Computed values

formula; symmetry; system; theory; remark; result
filled skutterudite SnCo4Sb12; -; Fe_Co, 1/8 substitution; r2SCAN+rVV10; doubtful: the cells may differ in a second way, such as a distortion that only some of them made, so their differences needn't come from the stated change; density of states within about 0.4 eV of the Fermi level 0.311 states/eV per atom
Ta4Nb3; R-3m; neutral Ta vacancy (next to 4 Nb and 4 Ta), 28-atom cell; DFT-PBEsol; -; density of states within about 0.4 eV of the Fermi level 1.236 states/eV per atom
V5B2P; I4/mcm; H_i×, 32 atoms per supercell; DFT (LDA); -; density of states within about 0.4 eV of the Fermi level 0.398 states/eV per atom
AlInAs2; Amm2; -; DFT-r2SCAN; -; density of states within about 0.4 eV of the Fermi level 0.312 states/eV per atom
4H(a)-tantalum diselenide; -; Br_Se (site 1 of 4), 1/24 substitution; rVV10; -; density of states within about 0.4 eV of the Fermi level 0.664 states/eV per atom
CuSr; P63/mmc; -; DFT-PBEsol; doubtful; density of states within about 0.4 eV of the Fermi level 0.575 states/eV per atom
In2CuCo; P6/mmm; Sn_In (next to 3 Co, 3 Cu and 3 In), 1/18 substitution; DFT-PBEsol; -; "density of states within about 0.4 eV of the Fermi level 0.702 states/eV per atom; spin polarisation near the Fermi level -50.91 %; net spin moment of the cell 8.339 μB; largest spin moment on one atom 1.015 μB"
TaW7; P4/mmm; Nb substituting for Ta, 1 in 4; DFT-r2SCAN; -; density of states within about 0.4 eV of the Fermi level 0.367 states/eV per atom
Al7La2Mg; P-4m2; Cd_Al (site 1 of 5), 1/28 substitution; DFT (LDA); -; density of states within about 0.4 eV of the Fermi level 0.467 states/eV per atom
Ni3Ti-type Pt3Ti; -; -; BEEF-vdW; doubtful: the average over energy may be far from the value at the Fermi level itself, and can even change the other way; density of states within about 0.4 eV of the Fermi level 0.596 states/eV per atom
SnHfSe2Te2; P-3m1; -; DFT (LDA); -; density of states within about 0.4 eV of the Fermi level 0.208 states/eV per atom
ScTa11Nb20C16; P3m1; -; DFT-PBEsol; -; density of states within about 0.4 eV of the Fermi level 0.475 states/eV per atom
Ga2TiMg; P4/mmm; -; rev-vdW-DF2; -; density of states within about 0.4 eV of the Fermi level 0.432 states/eV per atom
Cr8N; P42/mnm; -; DFT-PBEsol; doubtful: the cells may be in different spin or electronic states, so their differences needn't come from the stated change; density of states within about 0.4 eV of the Fermi level 0.984 states/eV per atom
AlNaSi; P4/nmm; -; SCAN; -; density of states within about 0.4 eV of the Fermi level 0.115 states/eV per atom
NiRhZrMg; F-43m; Zr_Mg×, 32 atoms per supercell; HSEsol; -; density of states within about 0.4 eV of the Fermi level 0.539 states/eV per atom